NiPt2B3 (nickel platinum boride) [C2/m, no. 12] was studied in PBEsol, where its bulk modulus K equals 219 GPa. CsNaMg2Bi2 [P4mm] was studied in PET-OMat-S (machine-learned potential), where its bulk modulus K equals 12 GPa. Within PBEsol, Y2Sc2O (yttrium scandium oxide) [P4/mmm, no. 123] is found to have a bulk modulus K of 74 GPa. CaTlInCl4 (calcium thallium indium chloride) [Cm, no. 8] was studied in PET-OMAD-S (machine-learned potential), where its bulk modulus K equals 12 GPa. ZrMo2N (zirconium molybdenum nitride) [P4/nmm, no. 129] was studied in PET-MAD-S 1.6 (machine-learned potential), where its bulk modulus K equals 218 GPa. Within PBEsol, Ba2PbSnO6 (barium lead tin oxide) [C2/m, no. 12] is found to have a bulk modulus K of 128 GPa. Fe4Pd6ZnAg [I4/mmm] was studied in PBEsol, where its bulk modulus K equals 179 GPa. Hf2ZrCo3Zn3In3 [Imm2, no. 44] was studied in PET-OMat-S (machine-learned potential), where its bulk modulus K equals 123 GPa. Within PBEsol, W2TaVC2 [Cm] is found to have a bulk modulus K of 283 GPa. Within PET-OMat-S+D3(BJ) (machine-learned potential), Be4Zn4S7Se [P3m1, no. 156] is found to have a bulk modulus K of 84 GPa. B2Al2NAs2P [P1, no. 1] was studied in PBEsol, where its bulk modulus K equals 130 GPa. Within PBEsol, B2Al2PSb2As [C2, no. 5] is found to have a bulk modulus K of 86 GPa. Within HSE06, intermetallic MnRh2Al3 [P4/mmm, no. 123] is found to have a bulk modulus K of 143 GPa. Within HSE06, intermetallic MgScInAl [Pmmm, no. 47] is found to have a bulk modulus K of 69 GPa. Within PBEsol, InScMo2O8 (indium scandium molybdenum oxide) [P-3m1, no. 164] is found to have a bulk modulus K of 38 GPa. Within PBEsol, HfZrSn2S8 (hafnium zirconium tin sulfide) [C2/m, no. 12] is found to have a bulk modulus K of 39 GPa.